Calculated properties

Q: What does a mean-field microkinetic model on r2SCAN+rVV10//rev-vdW-DF2 (worse than guessing on published processes) give for thermal ALD of MoSi2 on Si-terminated hexagonal MoSi2(10-11) from MoF5, then SiCl4, then H2 (doses: 10 Pa for 2 s then 100 Pa for 10 s then 100 Pa for 10 s, with 5 s purges) (remark: this model missed its lab check; saturation is unsure, as dense layers rebuild the surface; self-limited growth, off the film's composition)?
A: The net Mo growth per cycle at 400 °C is 0.18 atoms/nm² and the net Si growth per cycle at 400 °C is 0.00 atoms/nm².